DFT results

r2SCAN with HSE06 band edges gives a V$_{\mathrm{Ge}}$ center in Ge$_3$N$_4$ (trigermanium tetranitride) (space group P31c) (6c position, (x, y, z) = (0.09, 0.83, 0.3)) (remark: further charges may be stable) a no. of unpaired e⁻ (charge +2) of 0.00, a no. of unpaired e⁻ (charge 0) of 0.00, a no. of unpaired e⁻ (charge -1) of 1, a no. of unpaired e⁻ (charge -2) of 0.00, a no. of unpaired e⁻ (charge -3) of 1 and a no. of unpaired e⁻ (charge -4) of 0.00. r2SCAN+rVV10 with HSE06 band edges predicts that interstitial Li in SnF4 (space group I4/mmm) (remark: further charges may be stable) has a no. of unpaired e⁻ (charge +1) of 0.00 and a no. of unpaired e⁻ (charge 0) of 1. r2SCAN with HSE06 band edges gives As vacancy in BeZnGe2As4 (space group I-4) (remark: further charges may be stable) a no. of unpaired e⁻ (charge 0) of 1 and a no. of unpaired e⁻ (charge -1) of 0.00. r2SCAN+rVV10 with HSE06 band edges gives a F$_{\mathrm{O}}$ center in WOF$_4$ (tungsten(VI) oxytetrafluoride) (space group I4) (remark: further charges may be stable; Its formation energy is below zero at every Fermi level, so either the crystal takes up this defect in bulk, or a competing phase that would limit it isn't listed) a no. of unpaired e⁻ (charge +1) of 0.00 and a no. of unpaired e⁻ (charge 0) of 1. r2SCAN+rVV10 with HSE06 band edges predicts that an Y$_{\mathrm{i}}$ center in Y$_2$TeSe$_2$ (space group Immm) (remark: further charges may be stable) has a no. of unpaired e⁻ (charge +3) of 0.00, a no. of unpaired e⁻ (charge +2) of 1 and a no. of unpaired e⁻ (charge +1) of 2. r2SCAN with HSE06 band edges gives a V$_{\mathrm{Al}}$ center in ordered In$_{0.25}$Al$_{0.75}$P (space group P-43m) a no. of unpaired e⁻ (charge +3) of 0.00, a no. of unpaired e⁻ (charge +1) of 0.00, a no. of unpaired e⁻ (charge -1) of 2, a no. of unpaired e⁻ (charge -2) of 1 and a no. of unpaired e⁻ (charge -3) of 0.00. r2SCAN+rVV10 with HSE06 band edges predicts that a V$_{\mathrm{W}}$ center in ordered W$_{0.5}$Mo$_{0.5}$S$_2$ (space group Cmm2) has a no. of unpaired e⁻ (charge 0) of 0.00 and a no. of unpaired e⁻ (charge -1) of 1. r2SCAN with HSE06 band edges gives a V$_{\mathrm{La}}$ center in La$_2$MgPtO$_6$ (space group P2$_1$/c) (remark: further charges may be stable) a no. of unpaired e⁻ (charge -2) of 1 and a no. of unpaired e⁻ (charge -3) of 0.00. r2SCAN with HSE06 band edges predicts that a N$_{\mathrm{S}}$ center in Bi$_2$In$_4$S$_9$ (space group P-3c1) (12g site at (0.03, 0.38, 0.92)) (remark: further charges may be stable) has a no. of unpaired e⁻ (charge +3) of 0.00, a no. of unpaired e⁻ (charge +2) of 1, a no. of unpaired e⁻ (charge +1) of 0.00 and a no. of unpaired e⁻ (charge -1) of 0.00. r2SCAN with HSE06 band edges gives a V$_{\mathrm{Bi}}$ center in perovskite BiRhO$_3$ (remark: further charges may be stable) a no. of unpaired e⁻ (charge -2) of 1 and a no. of unpaired e⁻ (charge -3) of 0.00. r2SCAN with HSE06 band edges predicts that a Cl$_{\mathrm{O}}$ center in GeNb$_2$O$_6$ (space group Cc) (on the 4a site, fractional coordinates 0.06, 0.08, 0.29) (remark: further charges may be stable) has a no. of unpaired e⁻ (charge +1) of 0.00 and a no. of unpaired e⁻ (charge 0) of 1. r2SCAN+rVV10 with HSE06 band edges gives Mn on V's site in V2O3(SeO3)2 (space group P21/c) (site 4e at 0.04 0.17 0.43) (remark: further charges may be stable) a no. of unpaired e⁻ (charge +1) of 1, a no. of unpaired e⁻ (charge 0) of 2 and a no. of unpaired e⁻ (charge -1) of 3. r2SCAN+rVV10 with HSE06 band edges predicts that a N$_{\mathrm{Te}}$ center in SrCaTeSe (space group R3m) (remark: further charges may be stable) has a no. of unpaired e⁻ (charge 0) of 1 and a no. of unpaired e⁻ (charge -1) of 0.00. r2SCAN+rVV10 with HSE06 band edges predicts that a Co$_{\mathrm{Sb}}$ center in antimonselite (antimony(III) selenide) (4c position, (x, y, z) = (0.36, 0.25, 0.96)) has a no. of unpaired e⁻ (charge +1) of 3, a no. of unpaired e⁻ (charge 0) of 0.00, a no. of unpaired e⁻ (charge -1) of 3, a no. of unpaired e⁻ (charge -2) of 2 and a no. of unpaired e⁻ (charge -3) of 1. r2SCAN+rVV10 with HSE06 band edges predicts that a V$_{\mathrm{Ga}}$ center in GaTeCl (space group Pnnm) (remark: further charges may be stable) has a no. of unpaired e⁻ (charge +1) of 0.00, a no. of unpaired e⁻ (charge 0) of 1, a no. of unpaired e⁻ (charge -1) of 0.00, a no. of unpaired e⁻ (charge -2) of 1 and a no. of unpaired e⁻ (charge -3) of 0.00. r2SCAN+rVV10 with HSE06 band edges predicts that a Sb$_{\mathrm{Se}}$ center in Sr$_2$Si$_2$Se$_5$ (space group P2$_1$/c) (reduced coordinates (0.09, 0.08, 0.94), position 4e) has a no. of unpaired e⁻ (charge +1) of 0.00, a no. of unpaired e⁻ (charge 0) of 1 and a no. of unpaired e⁻ (charge -1) of 0.00. r2SCAN with HSE06 band edges predicts that a N$_{\mathrm{S}}$ center in Ag$_2$Ga$_2$Se$_3$S (space group C2) has a no. of unpaired e⁻ (charge 0) of 1 and a no. of unpaired e⁻ (charge -1) of 0.00. r2SCAN with HSE06 band edges predicts that an Al$_{\mathrm{Mg}}$ center in MgTe$_2$O$_5$ (space group Pbcn) has a no. of unpaired e⁻ (charge +1) of 0.00, a no. of unpaired e⁻ (charge 0) of 1 and a no. of unpaired e⁻ (charge -1) of 0.00. r2SCAN with HSE06 band edges gives vanadium substituting for Be in zinc-blende beryllium monosulfide a no. of unpaired e⁻ (charge +1) of 2, a no. of unpaired e⁻ (charge 0) of 3 and a no. of unpaired e⁻ (charge -1) of 4. r2SCAN with HSE06 band edges gives Al on Ti's site in SrMg3TiN4 (space group I41/a) (remark: further charges may be stable) a no. of unpaired e⁻ (charge 0) of 1 and a no. of unpaired e⁻ (charge -1) of 0.00. r2SCAN with HSE06 band edges predicts that a V$_{\mathrm{S}}$ center in Ag$_2$MgSnS$_4$ (space group I-4) (remark: further charges may be stable) has a no. of unpaired e⁻ (charge +2) of 0.00, a no. of unpaired e⁻ (charge +1) of 1 and a no. of unpaired e⁻ (charge 0) of 0.00. r2SCAN with HSE06 band edges gives interstitial H in CaV2O6 (space group C2/m) a no. of unpaired e⁻ (charge +1) of 0.00 and a no. of unpaired e⁻ (charge 0) of 1. r2SCAN with HSE06 band edges gives a La$_{\mathrm{Sr}}$ center in Sr$_3$SbBO$_3$ (space group P6$_3$/mmc) (site multiplicity 2, Wyckoff letter b, coordinates 0, 0, 0.25) (remark: further charges may be stable) a no. of unpaired e⁻ (charge +1) of 0.00 and a no. of unpaired e⁻ (charge 0) of 1. r2SCAN+rVV10 with HSE06 band edges gives a Se$_{\mathrm{Si}}$ center in SiSe$_2$ (silicon(IV) selenide) (space group P2$_1$/c) (reduced coordinates (0.12, 0.06, 0.12), position 4e) (remark: further charges may be stable) a no. of unpaired e⁻ (charge +2) of 0.00, a no. of unpaired e⁻ (charge 0) of 0.00, a no. of unpaired e⁻ (charge -1) of 1 and a no. of unpaired e⁻ (charge -2) of 0.00.